Simulation summary

formula  symmetry  case  method  remark  result
Bi$_2$O$_6$S  No. 15  (001) slab, 15.6 Å film  DFT-PBEsol  -  EA 2.7 eV
Cl$_6$Mg$_2$Mn  -  neutral antisite Mn on the Mg sublattice in a sheet, 27-atom cell  HISS  -  EA 2.5 eV
Ba$_4$H$_3$N$_3$Sr$_2$  No. 12  -  DFT-HSE06  doubtful: it includes the strain energy of another functional's geometry  ΔH$_{mix}$ relative to Ba$_2$NH (P$\bar{3}$m1) and Sr$_2$NH (P$\bar{3}$m1) 4.231 meV/atom
Co$_7$Rh$_5$  No. 156  -  BLYP  doubtful: it includes the strain energy of another functional's geometry  enthalpy of formation 0.1 eV per atom
AlY$_8$  No. 139  (100) slab, 10.4 Å film  DFT-r2SCAN  doubtful: it includes the strain energy of another functional's geometry  E$_{surf}$ 1.1 J/m²
BeN$_2$OSr$_3$  No. 123  (110) slab, 13.2 Å film  HISS  -  calculated direct gap E$_g$,dir 2.261 eV
Cu$_4$PdPt$_3$  No. 229  -  r2SCAN+SOC  doubtful: the average over energy may be far from the value at the Fermi level itself, and can even change the other way  electronic DOS in a window of about ±0.4 eV centered on the Fermi energy 1.053 states/eV per atom
Ga$_8$Ge  No. 12  Li incorporated on the Ga sublattice (next to 8 Ga and 1 Ge), 1 in 24  DFT-r2SCAN  doubtful  substitution energy E$_{sub}$ -0.7 eV
Pd$_{14}$ScZn  No. 123  neutral Pd monovacancy (site 5 of 5), 32-atom cell, from the pure elements  DFT-PBEsol  -  ΔE$_f$ 1.5 eV
In3Al2P5  Cm  -  DFT-PBEsol  -  atomic volume 23 A^3/atom
Fe$_4$NiPt$_3$  No. 123  (110) slab, 9.4 Å film  SOGGA  -  electronic DOS in a window of about ±0.2 eV centered on the Fermi energy 0.835 states/eV per atom; spin polarization around the Fermi energy -54.97 %; maximum local spin moment 3.094 μB
AlCu$_3$  No. 156  Ga incorporated on the Al sublattice (site 1 of 2), 12.5% Ga  DFT (LDA)  doubtful: the k-mesh, or the interpolation on it, may be too coarse  electronic DOS in a window of about ±0.4 eV centered on the Fermi energy 0.290 states/eV per atom
Sr4AuGa  P4/mmm  (110) surface, 10.9 Å film  vdW-DF-C09  -  electronic DOS in a window of about ±0.2 eV centered on the Fermi energy 0.879 states/eV per atom
AlMnSc  No. 74  -  PBEsol+DMFT  -  largest local d moment surviving at long times in the paramagnet 1.476 μB; maximum equal-time d-shell moment 2.467 μB
MnBiO4  -  (110) film, about 8 Å thick (on the ordered crystal's own axes)  HSE03  -  magnetic moment per atom 0.3 μB per atom
Fe$_{12}$Pd$_3$Pt  No. 229  Cd incorporated on the Pd sublattice, 1 in 6  DFT-PBEsol  doubtful  substitution energy E$_{sub}$ 0.9 eV
Ge$_3$Sc$_4$  No. 220  Si incorporated on the Ge sublattice, 1 in 12  DFT-PBEsol  doubtful: the average over energy may be far from the value at the Fermi level itself, and can even change the other way  electronic DOS in a window of about ±0.4 eV centered on the Fermi energy 0.515 states/eV per atom
AsCaNNi  No. 129  Ba incorporated on the Ca sublattice, 1 in 8  DFT-r2SCAN  -  electronic DOS in a window of about ±0.4 eV centered on the Fermi energy 0.380 states/eV per atom
Ta$_5$Ti$_2$  No. 139  (100) slab, 8.2 Å film  DFT-PBEsol  -  E$_{vac}$ − E$_F$ 3.7 eV
Ca$_4$In$_5$Y  No. 123  -  SOGGA  doubtful: it includes the strain energy of another functional's geometry  enthalpy of formation -0.5 eV per atom
CoGaRhZn  No. 216  Hg incorporated on the Ga sublattice, 1 in 8  DFT-r2SCAN  -  electronic DOS in a window of about ±0.4 eV centered on the Fermi energy 0.554 states/eV per atom
AgHf  -  (001) surface slab, about 13 Å thick, with Ti for the outermost Hf  DFT-PBEsol  -  E$_{vac}$ − E$_F$ 3.8 eV
As$_3$Cd$_2$SbSn$_2$  No. 5  neutral Sn monovacancy, 32-atom cell, from the pure elements  DFT-r2SCAN  -  ΔE$_f$ 1.3 eV
GaIn$_5$Se$_2$Te$_4$  No. 156  Pb incorporated on the In sublattice (site 4 of 5), 1 in 15  rev-vdW-DF2  doubtful: it includes the strain energy of another functional's geometry  substitution energy E$_{sub}$ 0.0 eV